tetragonal Ir$_{2}$Nb$_{2}$Sr (space group I4/mmm) / PBEsol+DMFT / max. long-lived d moment (PM state): 0.112 μ_B / max. d-shell μ$_{inst}$: 1.748 μ_B / mass enhancement factor: 1.078
tetragonal InGa$_{2}$Rh (space group I$\bar{4}$m2) / PBEsol+DMFT / max. long-lived d moment (PM state): 0.093 μ_B / max. d-shell μ$_{inst}$: 1.157 μ_B / mass enhancement factor: 1.077
cubic Mo$_{4}$TaSc (space group F$\bar{4}$3m) / PBEsol+DMFT / max. long-lived d moment (PM state): 0.057 μ_B / max. d-shell μ$_{inst}$: 1.763 μ_B / mass enhancement factor: 1.067
orthorhombic CuBa$_{2}$O$_{3}$ (space group Immm), biaxial ε$_{∥}$ = -0.75%, (001) plane / PBEsol+DMFT / max. long-lived d moment (PM state): 0.056 μ_B / max. d-shell μ$_{inst}$: 0.693 μ_B / mass enhancement factor: 1.216